Calculated properties

According to PBEsol, with independent particles, La3Ni2Ge2 (Immm) (gap: HSE06, wavelength: 365, period: 100, width: 30, height: 150) has a film RI at 365 nm of 2.18 and an optical constant k of the film at 365 nm of 2.36.